With r2SCAN, we obtain for Sc₃CuGa₂ (space group P4/mmm) a volume of 18.1 Å³/atom.